DFT results

CdZn2 (P6/mmm, #191)
functional: revPBE
density of states within about 0.2 eV of the Fermi energy: 0.287 states/eV per atom
G_Hill: 12.31 GPa
Young's modulus E in the Hill approximation: 34.61 GPa
C11: 117.8 GPa
C12: 48.02 GPa
C13: 45.51 GPa

Au2CuGe3 (P-3m1, #164), biaxial ε_∥ = +0.75%, (0001) plane
functional: PBE
strain along the (0001) plane normal: -0.577 %

zinc silicon nitride (R3m, #160)
functional: PBE+D3(BJ)
bulk elastic modulus: 180 GPa

ordered Hf0.5Ti0.5O2 (P-42_1m, #113)
functional: PBE
one-third of the trace of the high-frequency dielectric tensor: 6.085
n_∞ (orientational average): 2.467
birefringence (n_e − n_o): 0.150
experiment: Hf0.5Ti0.5O2 (orthorhombic, Pbcn): refractive index 2.08 (film, at 550 nm, as deposited, XPS Hf:Ti 0.48:0.52)

potassium niobate (Amm2, #38), sheared by +4.5% between the [001] and [010] axes
functional: PBE0@PBE
calculated VBM–CBM gap: 4.41 eV

Hf2TiSnO8 (P-42m, #111)
functional: PBE
formation energy: -2.88 eV per atom

ordered Hf0.75Zr0.25O2 (P1, #1), biaxial ε_∥ = +0.5%, (001) plane
functional: PBEsol
cell parameter a: 5.037 Å
b: 5.059 Å
unit-cell edge length c: 5.199 Å
mass per unit volume: 9.457 g cm⁻³
average nearest-neighbor distance: 2.062 Å
d_min(Hf–first shell): 2.029 Å

MoWS4, sheet
functional: PBE
calculated VBM–CBM gap: 1.83 eV

ordered Sn0.5Si0.5O2 (P2_1, #4), biaxial ε_∥ = +2%, (001) plane
functional: PBEsol
remark: doubtful
harmonic mean of the directional hole effective masses: 5.284 m_0

thallium bismuth sulfide (R-3m, #166), under uniaxial strain of -3.6% in the [11-20] direction, other dimensions fixed
functional: PET-OMat-S (machine-learned potential)
frequency of the lowest Γ-point optical mode (negative values denote imaginary frequencies): 37.25 cm⁻¹

ScYO3 (R3c, #161), keeping the ScBiO3 lattice
functional: HSEsol
calculated E_g (direct): 5.661 eV

Cd7ZnS8 (P3m1)
functional: PBEsol
cell parameter a: 4.070 Å
unit-cell edge length c: 26.68 Å
mass per unit volume: 4.809 g cm⁻³
average nearest-neighbor distance: 2.480 Å
d_min(S–first shell): 2.324 Å
longest center-to-vertex distance in the S coordination polyhedron: 2.524 Å